We ran DFT-PBE on GaP and found that its ΔEf is -0.42 eV per atom. In the lab, it shows a formation enthalpy of -24.4 kcal/mol (sphalerite, 298 K, dissociation pressure).

We ran r2SCAN+rVV10 on hexagonal AsVSe4 [P-6m2] (remark: doubtful: it includes the strain energy of another functional's geometry) and found that its ΔEf is -0.29 eV per atom.

We ran WC on orthorhombic ordered Ta0.5Nb0.5Ni3 [Pmm2] (remark: doubtful: it includes the strain energy of another functional's geometry) and found that its ΔEf is -0.35 eV per atom.

We ran DFT-PBE on SmMnP [Cmcm] and found that its ΔEf is -0.75 eV per atom.

When hexagonal DyFe3Zn2 [P6/mmm] is calculated with DFT-PBE, the ΔEf is -0.06 eV per atom.

When tetragonal MnFePt6 [P4/mmm] is calculated with DFT-PBE, the ΔEf is -0.28 eV per atom.

When hexagonal NbAl [P-6m2] is calculated with DFT-PBEsol, the ΔEf is -0.18 eV per atom.

We ran DFT-PBEsol on trigonal LaYLu2O6 [P-3m1] (remark: doubtful: it includes the strain energy of another functional's geometry) and found that its ΔEf is -3.51 eV per atom.

We ran DFT-PBE on hexagonal CrNbN2 [P-6m2] (FM ordering) (remark: doubtful: it includes the strain energy of another functional's geometry) and found that its ΔEf is -0.69 eV per atom.

We ran optB88-vdW on CuSe [P4/nmm] (remark: doubtful: it includes the strain energy of another functional's geometry) and found that its ΔEf is 0.01 eV per atom. When CuSe (P63/mmc) is measured, the formation enthalpy is -39.5 kJ/mol (298 K).

We ran DFT-PBE on B2 CaPd and found that its ΔEf is -0.66 eV per atom.

When orthorhombic LiEuIr [Pnma] is calculated with PBE+U, the ΔEf is -0.09 eV per atom.

We ran PBEsol+D3(BJ) on Ga4TeSe2S [P3m1] (P3m1 order with 12% unlike pairs) and found that its ΔEf is -0.48 eV per atom.

When monoclinic Al2Ta3C5 [C2/m] is calculated with PET-MAD-S 1.6 (machine-learned potential), the ΔEf is -0.42 eV per atom.

When trigonal TiMoS3Se [P3m1] is calculated with PBE+D3(BJ), the ΔEf is -1.05 eV per atom.

We ran DFT-PBEsol on cubic Ag2AuSn [F-43m] and found that its ΔEf is -0.06 eV per atom.

We ran PBEsol+D3(BJ) on LiAg2 [P-3m1] (remark: doubtful: it includes the strain energy of another functional's geometry) and found that its ΔEf is -0.10 eV per atom.

When cubic Ce3Sn [Pm-3m] is calculated with DFT-r2SCAN (remark: doubtful: it includes the strain energy of another functional's geometry), the ΔEf is -0.47 eV per atom.

We ran DFT-PBE on WTiSeTe3 [P3m1] (remark: doubtful: it includes the strain energy of another functional's geometry) and found that its ΔEf is -0.44 eV per atom.

When Ba3ZnV2O9 [P-3m1] is calculated with PBE+U, the ΔEf is -2.73 eV per atom.

When trigonal CsAu3PCl [P3m1] is calculated with DFT-PBE, the ΔEf is -0.42 eV per atom.

We ran DFT-PBE on hexagonal TiNb2V3Co6 [P6_3mc] and found that its ΔEf is -0.08 eV per atom.

We ran MACE-MPA-0 (machine-learned potential) on trigonal Cd2BiPTe6 [P31m] and found that its ΔEf is -0.09 eV per atom.

When a 2D sheet of Bi2Te3 is calculated with SevenNet-0+D3(BJ) (machine-learned potential), the ΔEf is -0.17 eV per atom.

When InGa [C2/m] is calculated with revPBE, the ΔEf is 0.04 eV per atom.

When tetragonal LaRu2Ge2 [I4/mmm] is calculated with DFT-PBEsol, the ΔEf is -0.68 eV per atom.

We ran DFT-PBEsol on tetragonal RuNiSi4 [P4/mmm] and found that its ΔEf is -0.43 eV per atom.

When monoclinic GaAl2As2Sb [Cm] is calculated with DFT-PBEsol, the ΔEf is -0.25 eV per atom.

We ran DFT (LDA) on rhombohedral PbTiI6 [R3] (remark: doubtful: it includes the strain energy of another functional's geometry) and found that its ΔEf is -1.05 eV per atom.

We ran PBE+D4 on monoclinic In2Ga5N2Sb5 [Cm] and found that its ΔEf is -0.02 eV per atom.

When La2LuNbO7 [Ama2] is calculated with DFT-PBE (remark: doubtful: it includes the strain energy of another functional's geometry), the ΔEf is -3.24 eV per atom.

When rhombohedral InBAsBi [R3m] is calculated with PBE+D3(BJ), the ΔEf is 0.35 eV per atom.